1. Sn2Ge4SiC (No. 42): WC (remark: doubtful: the cell and its end members may not have kept one structure) energy of mixing from SnGe2C and SnGe2Si in the Pmm2 structure -14.01 meV/atom